PBEsol + transition-state theory with r2SCAN vibrations run on vacant Ru site at the Si-terminated (210) facet of RuSi (structure type CsCl), without reconstruction, thermodynamically most stable termination (remark: the same calculation in r2SCAN missed its lab check on pure metals' adatoms; this ideal face wouldn't be stable in equilibrium) finished: log10 of the defect diffusion coefficient along [001] in cm²/s at 300 °C = -11.8
RPBE + transition-state theory with r2SCAN vibrations run on hexagonal vanadium disilicide [P6222], Si vacancy (Vac_Si) (remark: the same calculation in r2SCAN missed its lab check on diffusion in compounds) finished: log10 of the defect diffusion coefficient along the c axis in cm²/s at 300 °C = -8.3
RPBE + transition-state theory with r2SCAN vibrations run on tetragonal dizirconium silicide [I4/mcm], Zr vacancy (VZr) (remark: the same calculation in r2SCAN missed its lab check on diffusion in compounds) finished: base-10 logarithm of the point-defect diffusivity (cm²/s) at 300 °C for migration within the basal plane = -15.3
r2SCAN + transition-state theory with r2SCAN vibrations run on orthorhombic palladium monosilicide [Pnma], V_Pd-V_Si divacancy (remark: this method missed its lab check on diffusion in compounds; a lower path may exist) finished: lg D of the migrating defect in the [100] direction (a axis), D in cm² s⁻¹, 300 °C = -10.2
RPBE + transition-state theory with r2SCAN vibrations run on Si adatom on the ThSi2-type LaSi2(112) surface with Si termination, without reconstruction, thermodynamically most stable termination (remark: the same calculation in r2SCAN missed its lab check on pure metals' adatoms; this ideal face wouldn't be stable in equilibrium) finished: log₁₀(D_⊥ / cm² s⁻¹) of the defect at 300 °C, perpendicular to [-110] = -12.0
PBEsol + transition-state theory with r2SCAN vibrations run on ZrSi2 [Cmcm], Zr-Si divacancy (remark: the same calculation in r2SCAN missed its lab check on diffusion in compounds; a lower path may exist) finished: log10 of the defect diffusion coefficient along the c axis in cm²/s at 300 °C = -20.2
PBEsol + transition-state theory with r2SCAN vibrations run on Rh2Si [Pnma], interstitial Rh (remark: the same calculation in r2SCAN missed its lab check on diffusion in compounds) finished: log10 of the defect diffusion coefficient along the c axis in cm²/s at 300 °C = -6.2
PBEsol + transition-state theory with r2SCAN vibrations run on Pd adatom on the Fe2P-type Pd2Si(10-11) surface with Pd termination, without reconstruction, thermodynamically most stable termination (remark: the same calculation in r2SCAN missed its lab check on pure metals' adatoms; the vibrations may not be converged with the k-points; the crystal distorts easily, so it may depend on the cell; may be far off, as the crystal is nearly unstable; the path runs obliquely to this direction) finished: log₁₀(D_⊥ / cm² s⁻¹) of the defect at 300 °C, perpendicular to [010] = -12.1
RPBE + transition-state theory with r2SCAN vibrations run on Al adatom on Al/Ni-terminated D513 Ni2Al3(11-20), unreconstructed (remark: the same calculation in r2SCAN missed its lab check on pure metals' adatoms; its lowest form is Al on Ni's site plus Ni adatom; this ideal face wouldn't be stable in equilibrium) finished: log10 of the defect diffusion coefficient along [001] in cm²/s at 300 °C = -6.1
r2SCAN + transition-state theory with r2SCAN vibrations run on orthorhombic calcium monosilicide [Cmcm], Si vacancy (VSi) (remark: this method missed its lab check on diffusion in compounds; a lower path may exist; uses lower magnetic states in which it wasn't relaxed) finished: log10 D_d ∥ b (defect diffusivity in cm²/s, T = 300 °C) = -29.9
r2SCAN + transition-state theory with r2SCAN vibrations run on single Al vacancy on Al3Hf(001) (D0_22 phase, Al termination), lowest-energy surface reconstruction found within the (1×1) cell (remark: this method missed its lab check on pure metals' adatoms) finished: log10 of the defect diffusion coefficient in cm²/s at 300 °C = -6.2, decimal logarithm of the thickness-weighted surface mass diffusivity δD in cm³/s at 100 °C in the stoichiometric crystal = -18.8, decimal logarithm of the thickness-weighted surface mass diffusivity δD in cm³/s at 300 °C in the stoichiometric crystal = -15.8, decimal logarithm of the thickness-weighted surface mass diffusivity δD in cm³/s at 400 °C in the stoichiometric crystal = -15.0
RPBE + transition-state theory with r2SCAN vibrations run on aluminum vacancy on the aluminum-terminated (111) face of OsAl in the CsCl structure, without reconstruction, thermodynamically most stable termination (remark: the same calculation in r2SCAN missed its lab check on pure metals' adatoms; its lowest form is Os vacancy plus Os on Al's site; this ideal face wouldn't be stable in equilibrium; uses lower magnetic states in which it wasn't relaxed) finished: log10 of the defect diffusion coefficient in cm²/s at 300 °C = -17.8
r2SCAN + transition-state theory with r2SCAN vibrations run on Si adatom on a C54 TiSi2(011) slab terminated by Si atoms, top atoms shifted to the lowest form found in the cut's own cell, with a the shortest axis and c the longest (remark: this method missed its lab check on pure metals' adatoms; its lowest form is Si vacancy plus 2 × Si adatom; a lower path may exist; this form of the face wouldn't be stable in equilibrium) finished: log10 of the defect diffusion coefficient along [-100] in cm²/s at 300 °C = -10.3
PBEsol + transition-state theory with r2SCAN vibrations run on hexagonal pentatitanium trisilicide [P63/mcm], Si vacancy (VSi) (remark: the same calculation in r2SCAN missed its lab check on diffusion in compounds; a lower path may exist) finished: base-10 logarithm of the point-defect diffusivity (cm²/s) at 300 °C for migration within the basal plane = -35.3
RPBE + transition-state theory with r2SCAN vibrations run on the Si vacancy on Si/Ta-terminated C40 TaSi2(11-20), ideal cut, lowest-energy termination (remark: the same calculation in r2SCAN missed its lab check on pure metals' adatoms; its lowest form is Si vacancy plus Si on Ta's site plus Ta on Si's site; this ideal face wouldn't be stable in equilibrium) finished: log₁₀(D_⊥ / cm² s⁻¹) of the defect at 300 °C, perpendicular to [001] = -14.4, log10 of the surface diffusion coefficient for mass transport times layer thickness, δD_s in cm³/s, at 100 °C across [001] for the stoichiometric crystal = -44.8, log10 of the surface diffusion coefficient for mass transport times layer thickness, δD_s in cm³/s, at 300 °C across [001] for the stoichiometric crystal = -32.2, log10 of the surface diffusion coefficient for mass transport times layer thickness, δD_s in cm³/s, at 400 °C across [001] for the stoichiometric crystal = -28.7
r2SCAN + transition-state theory with r2SCAN vibrations run on Ta vacancy on the Si/Ta-terminated (110) surface of CuAl2-type Ta2Si, without reconstruction, thermodynamically most stable termination (remark: this method missed its lab check on pure metals' adatoms; this ideal face wouldn't be stable in equilibrium) finished: log10 of the defect diffusion coefficient along [001] in cm²/s at 300 °C = -28.9
RPBE + transition-state theory with r2SCAN vibrations run on cubic PtAl [P213], Pt self-interstitial (Pt_i) (remark: the same calculation in r2SCAN missed its lab check on diffusion in compounds) finished: log10 of the defect diffusion coefficient in cm²/s at 300 °C = -10.0
PBEsol + transition-state theory with r2SCAN vibrations run on orthorhombic titanium monosilicide [Pnma], Si vacancy (VSi) (remark: the same calculation in r2SCAN missed its lab check on diffusion in compounds) finished: lg D of the migrating defect in the [100] direction (a axis), D in cm² s⁻¹, 300 °C = -25.4
r2SCAN + transition-state theory with r2SCAN vibrations run on the Mo vacancy on bcc Mo(321), ideal cut (remark: this method missed its lab check on pure metals' adatoms; a lower path may exist) finished: log₁₀(D_⊥ / cm² s⁻¹) of the defect at 300 °C, perpendicular to [-111] = -24.0, base-10 logarithm of the surface mass-transport diffusivity δD (cm³/s) perpendicular to [-111] at 100 °C = -52.2, base-10 logarithm of the surface mass-transport diffusivity δD (cm³/s) perpendicular to [-111] at 300 °C = -36.8, base-10 logarithm of the surface mass-transport diffusivity δD (cm³/s) perpendicular to [-111] at 400 °C = -32.5
RPBE + transition-state theory with r2SCAN vibrations run on cubic platinum dialuminide [Fm-3m], Al_Pt-V_Pt pair (remark: the same calculation in r2SCAN missed its lab check on diffusion in compounds; a lower path may exist) finished: log10 of the defect diffusion coefficient in cm²/s at 300 °C = -20.8
RPBE + transition-state theory with r2SCAN vibrations run on single aluminum atom adsorbed on the Al/Li-terminated (110) facet of Al3Li in the L12 phase, lowest-energy surface reconstruction found within the (1×1) cell (remark: the same calculation in r2SCAN missed its lab check on pure metals' adatoms; its lowest form is Al on Li's site plus Li adatom; this form of the face wouldn't be stable in equilibrium) finished: log10 of the defect diffusion coefficient along [001] in cm²/s at 300 °C = -4.2, log10(δD_s / cm³ s⁻¹) at 100 °C along [001], stoichiometric crystal = -17.4, log10(δD_s / cm³ s⁻¹) at 300 °C along [001], stoichiometric crystal = -14.8, log10(δD_s / cm³ s⁻¹) at 400 °C along [001], stoichiometric crystal = -14.1
RPBE + transition-state theory with r2SCAN vibrations run on V_Al at the Al/Cu-terminated C2/m CuAl(100) surface, ideally cleaved surface, lowest-energy termination, cell angle β = 125° (remark: the same calculation in r2SCAN missed its lab check on pure metals' adatoms; its lowest form is Al vacancy plus Cu vacancy plus Cu adatom; this ideal face wouldn't be stable in equilibrium) finished: log₁₀(D_⊥ / cm² s⁻¹) of the defect at 300 °C, perpendicular to [0-10] = -14.2, log10 of the surface diffusion coefficient for mass transport times layer thickness, δD_s in cm³/s, at 100 °C across [0-10] for the stoichiometric crystal = -37.7, log10 of the surface diffusion coefficient for mass transport times layer thickness, δD_s in cm³/s, at 300 °C across [0-10] for the stoichiometric crystal = -27.2, log10 of the surface diffusion coefficient for mass transport times layer thickness, δD_s in cm³/s, at 400 °C across [0-10] for the stoichiometric crystal = -24.3
RPBE + transition-state theory with r2SCAN vibrations run on tetragonal diplatinum silicide [I4/mmm], V_Pt-V_Si divacancy (remark: the same calculation in r2SCAN missed its lab check on diffusion in compounds) finished: base-10 logarithm of the point-defect diffusivity (cm²/s) at 300 °C for migration within the basal plane = -11.3
RPBE + transition-state theory with r2SCAN vibrations run on Si vacancy on the Sc/Si-terminated (010) surface of CrB-type ScSi, without reconstruction, thermodynamically most stable termination (remark: the same calculation in r2SCAN missed its lab check on pure metals' adatoms; uses lower magnetic states in which it wasn't relaxed) finished: log10 of the defect diffusion coefficient along [001] in cm²/s at 300 °C = -21.8, log10(δD_s / cm³ s⁻¹) at 100 °C along [001], stoichiometric crystal = -63.4, log10(δD_s / cm³ s⁻¹) at 300 °C along [001], stoichiometric crystal = -43.8, log10(δD_s / cm³ s⁻¹) at 400 °C along [001], stoichiometric crystal = -38.3